DFT results

Crystal & Case & Method & Remark & Transition-state energy for polarization switching, relative to the initial polar state [meV per formula unit] & E$_{reversed}$ − E$_{initial}$ (dopants fixed in place) [meV per formula unit] \\
\hline
wurtzite Al$_{0.75}$Sc$_{0.25}$N doped with 8.33% Ga on the cation sites & (0001) film at -1% biaxial strain, one quasi-random Al32Sc12Ga4N48 cell, uniform polarization reversal through the layered hexagonal structure & DFT (PBEsol) & not checked against measurements & 339.5 & 4.6 \\